First-principles data

Within scalar-relativistic LDA, the krypton–iodine neutral-atom pair in isolation (lowest electronic state found, classical scattering by the repulsive part of the potential, by centre-of-mass energy) (remark: not checked against measurements) is found to have a momentum-transfer cross section (at 100 eV) of 5.59 Å², a momentum-transfer cross section (at 300 eV) of 3.40 Å², a momentum-transfer cross section (at 1000 eV) of 1.84 Å² and a momentum-transfer cross section (at 3000 eV) of 0.960 Å².
Within scalar-relativistic MP2, an isolated pair of neutral Kr and Sb atoms (lowest electronic state found, classical scattering by the repulsive part of the potential, by centre-of-mass energy) (remark: not checked against measurements) is found to have a momentum-transfer cross section (at 100 eV) of 5.38 Å², a momentum-transfer cross section (at 300 eV) of 3.28 Å², a momentum-transfer cross section (at 1000 eV) of 1.81 Å² and a momentum-transfer cross section (at 3000 eV) of 0.945 Å².
the scandium–copper neutral-atom pair in isolation (lowest electronic state found, classical scattering by the repulsive part of the potential, by centre-of-mass energy) was studied in scalar-relativistic r²SCAN (remark: not checked against measurements), where its momentum-transfer cross section (at 100 eV) equals 3.17 Å², its momentum-transfer cross section (at 300 eV) equals 1.91 Å², its momentum-transfer cross section (at 1000 eV) equals 1.02 Å² and its momentum-transfer cross section (at 3000 eV) equals 0.519 Å².
Within scalar-relativistic r²SCAN, an isolated pair of neutral O and Cu atoms (lowest electronic state found, classical scattering by the repulsive part of the potential, by centre-of-mass energy) (remark: not checked against measurements) is found to have a momentum-transfer cross section (at 100 eV) of 2.13 Å², a momentum-transfer cross section (at 300 eV) of 1.22 Å², a momentum-transfer cross section (at 1000 eV) of 0.604 Å² and a momentum-transfer cross section (at 3000 eV) of 0.271 Å².
Within scalar-relativistic LDA, an isolated pair of neutral Cl and Br atoms (lowest electronic state found, classical scattering by the repulsive part of the potential, by centre-of-mass energy) (remark: not checked against measurements) is found to have a momentum-transfer cross section (at 100 eV) of 3.83 Å², a momentum-transfer cross section (at 300 eV) of 2.28 Å², a momentum-transfer cross section (at 1000 eV) of 1.11 Å² and a momentum-transfer cross section (at 3000 eV) of 0.530 Å².
Within scalar-relativistic MP2, the tin–osmium neutral-atom pair in isolation (lowest electronic state found, classical scattering by the repulsive part of the potential, by centre-of-mass energy) (remark: not checked against measurements) is found to have a momentum-transfer cross section (at 100 eV) of 5.57 Å².
Within scalar-relativistic MP2, an isolated pair of neutral Cl and K atoms (lowest electronic state found, classical scattering by the repulsive part of the potential, by centre-of-mass energy) (remark: not checked against measurements) is found to have a momentum-transfer cross section (at 100 eV) of 3.53 Å², a momentum-transfer cross section (at 300 eV) of 2.01 Å², a momentum-transfer cross section (at 1000 eV) of 0.884 Å² and a momentum-transfer cross section (at 3000 eV) of 0.382 Å².
Within scalar-relativistic Hartree-Fock, the potassium–thallium neutral-atom pair in isolation (lowest electronic state found, classical scattering by the repulsive part of the potential, by centre-of-mass energy) (remark: not checked against measurements) is found to have a momentum-transfer cross section (at 100 eV) of 4.95 Å², a momentum-transfer cross section (at 300 eV) of 2.95 Å², a momentum-transfer cross section (at 1000 eV) of 1.58 Å² and a momentum-transfer cross section (at 3000 eV) of 0.815 Å².
the beryllium–silver neutral-atom pair in isolation (lowest electronic state found, classical scattering by the repulsive part of the potential, by centre-of-mass energy) was studied in scalar-relativistic LDA (remark: not checked against measurements), where its momentum-transfer cross section (at 100 eV) equals 2.24 Å², its momentum-transfer cross section (at 300 eV) equals 1.25 Å², its momentum-transfer cross section (at 1000 eV) equals 0.553 Å² and its momentum-transfer cross section (at 3000 eV) equals 0.233 Å².
Within scalar-relativistic LDA, the phosphorus–sulfur neutral-atom pair in isolation (lowest electronic state found, classical scattering by the repulsive part of the potential, by centre-of-mass energy) (remark: not checked against measurements) is found to have a momentum-transfer cross section (at 100 eV) of 3.08 Å², a momentum-transfer cross section (at 300 eV) of 1.66 Å², a momentum-transfer cross section (at 1000 eV) of 0.744 Å² and a momentum-transfer cross section (at 3000 eV) of 0.311 Å².
Within scalar-relativistic LDA, an isolated pair of neutral Ar and Pd atoms (lowest electronic state found, classical scattering by the repulsive part of the potential, by centre-of-mass energy) (remark: not checked against measurements) is found to have a momentum-transfer cross section (at 100 eV) of 3.82 Å², a momentum-transfer cross section (at 300 eV) of 2.38 Å², a momentum-transfer cross section (at 1000 eV) of 1.30 Å² and a momentum-transfer cross section (at 3000 eV) of 0.636 Å².
the helium–indium neutral-atom pair in isolation (lowest electronic state found, classical scattering by the repulsive part of the potential, by centre-of-mass energy) was studied in scalar-relativistic CCSD(T) (remark: not checked against measurements), where its momentum-transfer cross section (at 100 eV) equals 1.74 Å², its momentum-transfer cross section (at 300 eV) equals 0.853 Å², its momentum-transfer cross section (at 1000 eV) equals 0.352 Å² and its momentum-transfer cross section (at 3000 eV) equals 0.130 Å².
the carbon–chlorine neutral-atom pair in isolation (lowest electronic state found, classical scattering by the repulsive part of the potential, by centre-of-mass energy) was studied in scalar-relativistic PBE0 (remark: not checked against measurements), where its momentum-transfer cross section (at 100 eV) equals 2.01 Å², its momentum-transfer cross section (at 300 eV) equals 1.06 Å², its momentum-transfer cross section (at 1000 eV) equals 0.423 Å² and its momentum-transfer cross section (at 3000 eV) equals 0.161 Å².
the chromium–palladium neutral-atom pair in isolation (lowest electronic state found, classical scattering by the repulsive part of the potential, by centre-of-mass energy) was studied in scalar-relativistic ωB97M-V (remark: not checked against measurements), where its momentum-transfer cross section (at 100 eV) equals 3.84 Å², its momentum-transfer cross section (at 300 eV) equals 2.43 Å², its momentum-transfer cross section (at 1000 eV) equals 1.37 Å² and its momentum-transfer cross section (at 3000 eV) equals 0.724 Å².
the cadmium–osmium neutral-atom pair in isolation (lowest electronic state found, classical scattering by the repulsive part of the potential, by centre-of-mass energy) was studied in scalar-relativistic CCSD(T) (remark: not checked against measurements), where its momentum-transfer cross section (at 100 eV) equals 5.48 Å² and its momentum-transfer cross section (at 300 eV) equals 3.54 Å².
Within scalar-relativistic MP2, the helium–silicon neutral-atom pair in isolation (lowest electronic state found, classical scattering by the repulsive part of the potential, by centre-of-mass energy) (remark: not checked against measurements) is found to have a momentum-transfer cross section (at 100 eV) of 1.11 Å², a momentum-transfer cross section (at 300 eV) of 0.485 Å², a momentum-transfer cross section (at 1000 eV) of 0.144 Å² and a momentum-transfer cross section (at 3000 eV) of 0.0414 Å².